Calculated properties

According to HSE06-D3(BJ)//r2SCAN+rVV10, the reaction SiCl3* + H* → SiCl2* + HCl(g) (elimination from an adsorbed fragment; the group's Cl leaves with the other site's H, and its Si atom bonds to that site) at two bonded surface atoms (Si-SiCl3 and Si-H) on otherwise H-terminated Si(110) (1.25 nm² supercell) (remark: not checked against measurements) has an activation barrier of 3.05 eV and a reverse barrier (from the adsorbed products) of 0.77 eV.
At the ωB97M-V//r2SCAN+rVV10 level, the ligand transfer F* + HCl → Cl* + HF, which hands Cl to a top Si atom (originally bonded to 3 O and 1 F) on amorphous SiO2 surface with an F coverage of 4.1 nm⁻² (1.45 nm² surface cell) (remark: r2SCAN+rVV10 missed its lab check on barriers; one patch of a glass that a learned potential made) shows an activation barrier (from the adsorbed state) of 2.01 eV, a transition-state energy (relative to the separated reactants) of 1.73 eV, a reverse barrier (from the adsorbed products) of 1.49 eV and an overall barrier (largest rise from any state to a later one, desorption included) of 2.01 eV.
At the rev-vdW-DF2//r2SCAN+rVV10 level, the reaction Mo(C6H6)* + H2 → Mo(H2)* + C6H6 (with the co-reactant's H-H bond parted) on amorphous Si3N4 with 4.3 NH2 and 4.3 NH per nm², carrying the product of Mo(C6H6)2 → Mo(C6H6)* + C6H6 (1.16 nm² supercell) (remark: not checked against measurements; a higher saddle may lie on the way; a lower path may exist; a structure isn't fully relaxed; includes a rearrangement of the surface; its edge-sharing tetrahedra may be unusually reactive; its electronic state is in doubt; one patch of a glass that a learned potential made; the adsorbed molecule has a nearly broken bond; the precursor's own reaction is doubtful; the products lie above the transition state; the saddle may be that of another motion; the slab has a lower form) shows an activation barrier (from the adsorbed state) of 1.99 eV.
According to HSE06-D3(BJ)//r2SCAN+rVV10, the reaction H* + H* → H2(g) (recombinative desorption) at two bonded surface atoms (Ge-H and Ge-H) on H-passivated Si(110) (1.25 nm² surface cell) (remark: r2SCAN+rVV10 missed its lab check on barriers; a higher saddle may lie on the way; other bonds change too; the surface rearranged as it relaxed) has an activation barrier of 2.51 eV and a reverse barrier (from the adsorbed products) of 1.07 eV.